non-crystalline Ta2O5, reaction Ta-O + NH3 → Ta-NH2 + H-O of one molecule with one Ta-O bond, molecule still intact beside one typical 2.07 Å bond, original first shell of the target Ta: 6 O, of the leaving O: 3 Ta at 106° and 106° to the bond by r2SCAN+rVV10 (remark: a learned potential made the glass; other bonds change too) -> Bader charge on the attacked Ta atom 2.94 e, QTAIM charge of the leaving O atom -1.22 e, AIM charge on the nitrogen atom from the reactant molecule -1.35 e, net Bader charge on the transferring H 0.52 e